DFT results

CaAuCdIn (Cmc2<sub>1</sub>), 197Au Mössbauer spectrum
functional: DFT-r2SCAN
ΔE<sub>Q</sub>(Au): 1.74 mm/s
V<sub>zz</sub> at the Au nucleus: 16.4 ×10²¹ V/m²
electric field gradient asymmetry η at the gold nucleus: 0.09

Ni8PtGe2 (Immm)
functional: r2SCAN with spin–orbit coupling
magnetocrystalline anisotropy K: 0.20 MJ/m³
magnetocrystalline anisotropy energy: 0.055 meV per magnetic atom

a-Ti<sub>0.8</sub>La<sub>0.2</sub>O<sub>1.9</sub>/monolayer MoS<sub>2</sub>
functional: DFT-r2SCAN
remark: a learned potential made the glass; this method failed its lab check
density of the dielectric: 4.025 g cm⁻³
ion-clamped dielectric constant of the insulator: 4.558

ScGe<sub>2</sub> (010) [Cmcm]/Cu<sub>3</sub>TaS<sub>4</sub> (100) [P-43m] interface
functional: r2SCAN+rVV10
remark: this method failed a lab check: work of separation
interfacial work of separation: 1.09 J/m^2

Sb<sub>8</sub>Te<sub>9</sub> (R-3m)
functional: HSE06 with spin–orbit coupling
S<sub>undoped</sub>(300 K) with DOS scattering: -30 uV/K
S<sub>undoped</sub>(600 K) with DOS scattering: -26 uV/K
S<sub>undoped</sub>(900 K) with DOS scattering: -22 uV/K

Ge<sub>7</sub>Si<sub>25</sub> (P1)
functional: DFT-r2SCAN
polaron-renormalized hole effective mass: 0.24 m_e

Y<sub>2</sub>NiP (Amm2)
functional: DFT-r2SCAN
elastic modulus c<sub>11</sub>: 160 GPa
elastic modulus c<sub>12</sub>: 62.9 GPa
elastic modulus c<sub>13</sub>: 68.2 GPa
elastic modulus c<sub>22</sub>: 163 GPa
elastic modulus c<sub>23</sub>: 60.6 GPa
elastic modulus c<sub>33</sub>: 140 GPa

LaIrIn<sub>2</sub> (Cmcm)
functional: DFT-r2SCAN
unsigned quadrupole coupling constant (QCC) of Ir: 591 MHz
position of the highest-frequency peak in the iridium NQR spectrum: 299 MHz